| Compound | Space group | System | Method | Mean density of states in a window of roughly ±0.2 eV centred on E_F [states/eV per atom] | Elastic strain energy [meV atom⁻¹] | Uniaxial stress (tension positive) [GPa] |
|---|---|---|---|---|---|---|
| Ti₂NbN₃ | #71 | -1.5% axial strain in the [100] direction | GGA-PBE | 0.442 | 2.693 | -5.690 |